{"formula": "YAuO2", "sg": "P6_3/mmc", "xc": "mBJ", "remark": "doubtful", "mean electron mass [m_e]": 0.53}